Simulation summary

| Formula | Space group | Case | Method | Remark | Isotropic ⁶⁹Ga hyperfine coupling a [MHz] | Axial ⁶⁹Ga hyperfine coupling b (A∥ = a + 2b) [MHz] |
|---|---|---|---|---|---|---|
| wurtzite GaN | P63mc | Mn on Ga's site next to O on N's site, charge 0, spin 5/2, about Cs symmetry, nucleus: Ga with 4 N at 1.91 to 1.96 Å, 3.16 Å from the atom with the most spin, mean of 2 alike | HSE06 hybrid DFT | the isotropic part lacks core polarization | 7.36 | 0.62 |
| monoclinic Ga2O3 | - | (Be_Ga + Ge_Ga) complex, charge +1, spin 1/2, on the Ga site with 4 O at a mean 1.84 Å and the Ga site with 4 O at a mean 1.84 Å, about C1 symmetry, nucleus: Ga with 6 O at 1.91 to 2.09 Å, 2.09 Å from the atom with the most spin | DD-PBE0 on HSE06 geometries | the isotropic part lacks core polarization | -51.0 | -0.91 |